Within SCAN+rVV10, Cr2Ru3Rh3Zn4 in Pmmm (remark: doubtful: it includes the strain energy of another functional's geometry) is found to have a formation energy of -0.11 eV/atom.
ReNb₂WSe₈ in P6̄m2 was studied in rev-vdW-DF2, where its formation energy equals -0.60 eV/atom.